First-principles data

MgZrIrIn [F-43m], -1.5% biaxial strain in the (001) plane
functional: r2SCAN
strain energy: 2.779 meV/atom
mean biaxial stress (tension positive): -1.623 GPa

Sr2AgAuO4 [C2/m], +0.5% biaxial strain in the (100) plane
functional: PBEsol
strain energy: 0.311 meV/atom
mean biaxial stress (tension positive): 0.651 GPa

β-NaFeO2-type MgSiN2, -1.2% uniaxial strain along [100]
functional: MACE-MPA-0 (machine-learned potential)
strain energy: 1.131 meV/atom
uniaxial stress σ (positive in tension): -2.762 GPa

Pb2CdS2Se [Cm], +1% biaxial strain in the (001) plane
functional: mBEEF
strain energy: 0.724 meV/atom
mean biaxial stress (tension positive): 0.494 GPa

alpha-AgGaO2 [R-3m], +4.5% shear strain between [1-100] and [11-20]
functional: r2SCAN
strain energy: 6.338 meV/atom
shear component of the stress tensor: 3.755 GPa

Hf2MnRh [P4/mmm], -0.8% uniaxial strain along [110]
functional: SevenNet-l3i5 (machine-learned potential)
strain energy: 0.175 meV/atom
uniaxial stress σ (positive in tension): -0.406 GPa

RuRh2Pt [I-4m2], +1.5% uniaxial strain along [001]
functional: PET-OMat-S (machine-learned potential)
strain energy: 2.728 meV/atom
uniaxial stress σ (positive in tension): 4.065 GPa

K2PbSe2O8 [R-3m], -2.4% biaxial strain in the (11-20) plane
functional: PBEsol+D3
strain energy: 4.628 meV/atom
mean biaxial stress (tension positive): -2.109 GPa